First-principles data

[HSE06 on r²SCAN geometries] InGaZnO4 (amorphous), Zn atom (bonded to 5 O; 2.77 Å from the defect) at interstitial H (charge +1; as a hydroxyl; nearest metals Ga at 2.4 Å, Zn at 2.5 Å, Zn at 2.7 Å, Zn at 2.8 Å and Ga at 3.0 Å) (remark: such values missed their lab check; a learned potential made the glass): C_Q(⁶⁷Zn) = -35.0 MHz